Calculated properties

crystal & case & functional & remark & result \\
\hline
reaction Al(N(CH3)2)* → Al* + N(CH3)2* on Al-terminated γ-TiAl(110) & - & RPBE//rev-vdW-DF2 & this method puts whole depositions too far uphill & ΔrE for separately adsorbed species 0.53 eV \\
amorphous In2O3 & In atom (bonded to 6 O; 3.11 Å from the defect) at interstitial H (charge -1; as H on metal; nearest metals In at 1.9 Å, In at 2.0 Å, In at 2.8 Å, In at 2.8 Å and In at 3.1 Å) & r2SCAN meta-GGA & such values missed their lab check, which had only other elements; a learned potential made the glass; usually not the lowest form at this charge; includes a lasting rearrangement of the glass & QCC C_Q for In-115 144 MHz; asymmetry ηQ of the quadrupole coupling tensor 0.75 \\